DFT results

Mg2Cd3SSe4 (R3m), +1.5% biaxial strain in the (0001) plane by r²SCAN0 → calculated smallest direct gap 2.975 eV
hexagonal Ga1 In1 O7 Zn4 (P6$_3$/mmc, #194), +2% uniaxial strain along [1-100] by HSE06 hybrid DFT → calculated smallest direct gap 2.744 eV
AuAlS2 (P63/mmc) by HSE06 hybrid DFT → calculated smallest direct gap 2.720 eV
CdSiP2 (I-42d), +3.6% uniaxial strain along [110] by HSE06 hybrid DFT → calculated smallest direct gap 1.756 eV [measured: unstrained CdSiP2 (chalcopyrite, I-42d): smallest direct gap = 2.75 eV (300 K, electroreflectance)]
SrCaCl4 (Cmmm) by ωB97X → calculated smallest direct gap 11.25 eV
scheelite-type ZrGeO$_4$, -1.5% biaxial strain in the (001) plane by DFT-LDA → calculated smallest direct gap 4.302 eV
Rb6Te2SeS (P3) by HSE06 hybrid DFT → calculated smallest direct gap 2.708 eV
tetragonal Be1 O1 (P4$_2$/mnm, #136), at 5 GPa by HSE06 hybrid DFT → calculated smallest direct gap 9.306 eV [measured: Be1 O1 (P63mc) at ambient pressure: band gap = 10.6 eV]
ScIn3Se6 (R3) by DFT (PBEsol) → calculated smallest direct gap 0.664 eV
orthorhombic O2 Sr1 (Immm, #71), -1% uniaxial strain along [100] by DD-r²SCANH → calculated smallest direct gap 6.086 eV
tetragonal Ag3 I4 Li1 (I-42m, #121) by r2SCAN meta-GGA → calculated smallest direct gap 2.436 eV
tetragonal Be1 Te4 Zn3 (P-4m2, #115) by DFT (PBEsol) → calculated smallest direct gap 1.664 eV